First-principles data

crystal  space group  system  theory  result
Y$_{1.5}$Gd$_{0.5}$WO$_{6}$  P2$_{1}$2$_{1}$2$_{1}$, No. 19  disordered solid solution  r2SCAN meta-GGA  mean sizes of spin moments in atomic spheres (Gd) 6.86 μB
CoCuMnSn  Fm-3m, No. 225  disordered solid solution  r2SCAN meta-GGA  mean sizes of spin moments in atomic spheres (Co) 1.47 μB; mean sizes of spin moments in atomic spheres (Mn) 3.74 μB
Mn$_{0.25}$Fe$_{0.75}$B$_{4}$  Pnnm, No. 58  disordered solid solution  r2SCAN meta-GGA  mean sizes of spin moments in atomic spheres (Fe) 0.20 μB; mean sizes of spin moments in atomic spheres (Mn) 0.68 μB
Ga$_{1.25}$V$_{0.75}$O$_{3}$  C2/c, No. 15  disordered solid solution  r2SCAN+U  mean sizes of spin moments in atomic spheres (V) 1.50 μB